First-principles data

Compound & Case & Method & Remark & ¹⁷O QCC (C_Q) [MHz] \\
\hline
amorphous-phase InGaZnO4 & O atom (bonded to 3 Zn; to 1 In and 3 Zn without the defect; 2.10 Å from the defect) at interstitial H (charge +1; as a hydroxyl; nearest metals Zn at 2.4 Å, In at 2.7 Å, In at 2.9 Å, Zn at 2.9 Å and In at 2.9 Å) & LAK on r2SCAN geometries & such values missed their lab check; a learned potential made the glass; includes a lasting rearrangement of the glass & 2.31 \\